Simulation summary

At the r2SCAN+rVV10 level, a vertical MoS2/WSi2N4 heterostructure of monolayers shows a binding energy E_b of 19.4 meV/Å^2, an interlayer separation of 3.25 Å and a potential step due to the interface dipole of 0.161 eV. According to r2SCAN+rVV10, a vertical WTeSe/HfSe2 heterostructure of monolayers has a binding energy E_b of 15.6 meV/Å^2, an interlayer separation of 3.48 Å and a potential step due to the interface dipole of -0.0509 eV.